First-principles data

We ran r2SCAN on ZrTi2N (P63/mmc) and found that its root-mean-square Fermi velocity is 2.49 10⁵ m/s, its plasma frequency along a is 3.90 eV, its plasma frequency along b is 3.90 eV and its plasma frequency along c is 2.17 eV. When monoclinic Hf2Se3 (Cc) is calculated with r2SCAN, the root-mean-square Fermi velocity is 4.30 10⁵ m/s, the plasma frequency along a is 3.50 eV, the plasma frequency along b is 3.70 eV and the plasma frequency along c is 1.46 eV.